Computed values

formula  symmetry  case  theory  remark  result
Au5Ca6Cu  Cmmm, No. 65  -  DFT-PBEsol  -  DOS near E_F (about ±0.4 eV) 0.629 states/eV per atom
NTi2Zn  P63/mmc, No. 194  Mo substituting for Zn (Mo_Zn), 1 out of 8  DFT (LDA)  -  DOS near E_F (about ±0.4 eV) 0.644 states/eV per atom
L21 AlCo2Ti  -  (110)-oriented surface, thickness t = 6.1 Å  SevenNet-l3i5 (machine-learned potential)  -  surface energy per unit area 1.9 J/m^2
Au4MgTi  Cmmm, No. 65  (010)-oriented surface, thickness t = 8.6 Å  MS-PBEl  -  work function φ 4.9 eV
Cd3Hg3SeTe5  P3m1, No. 156  -  DFT (LDA)  doubtful: it includes the strain energy of another functional's geometry  formation energy per atom -0.2 eV/atom
Sc4Si3GeO14  R-3m  -  DFT-PBEsol  -  formation energy per atom -3.1 eV/atom
ordered CoGa0.75Al0.25  P4/mmm, No. 123  (110)-oriented surface, thickness t = 8.0 Å  hybrid DFT (HSE06)  -  calculated energy gap 0.0 eV
Mn5Os  P1, No. 1  -  DFT (r2SCAN)  doubtful  mean nearest-neighbour (NN) spacing 2.420 Å